Computed values

* Ti4AuAg [Cmmm]: LDA density of states within about 0.2 eV of the Fermi level 0.716 states/eV per atom
* BaBe2P2 [I4/mmm]: r2SCAN volume 18.1 Å³ per atom
* CsHF [C2/m, no. 12]: PBEsol lowest optical phonon at the zone centre (negative if imaginary) 35.94 cm⁻¹, mean electronic relative permittivity 2.192, long-wavelength refractive index (mean over directions) 1.481
* Ru2NiPdP2 [P-4m2]: r2SCAN (remark: doubtful) density of states within about 0.4 eV of the Fermi level 0.506 states/eV per atom